Crystal & Space group & Case & measured & Functional & Result \\
\hline
C11b WSi$_2$ & - & - & - & LDA & density of states within about 0.2 eV of the Fermi energy 0.094 states/eV per atom \\
dhcp Co & - & - & Co (phase not stated): ordered moment 1.71 μB (for Co, net of 3d and 4s parts, neutron diffraction) & vdW-DF-cx & density of states within about 0.2 eV of the Fermi energy 0.912 states/eV per atom; ⟨v$_F$⟩ 3.226 10⁵ m/s; DOS spin polarization near E$_F$ -63.28 %; largest local magnetic moment (spin contribution) 1.601 μB \\
HfVSi$_2$ & R$\bar{3}$m, rhombohedral & at the lattice parameters of HfTaSi$_2$ & - & PBEsol & density of states within about 0.2 eV of the Fermi energy 0.750 states/eV per atom; ⟨v$_F$⟩ 2.924 10⁵ m/s \\
In$_2$HN & R3m, rhombohedral & at the lattice parameters of Li$_2$HN & - & PBE+D3(BJ) & density of states within about 0.2 eV of the Fermi energy 0.166 states/eV per atom; ⟨v$_F$⟩ 3.605 10⁵ m/s \\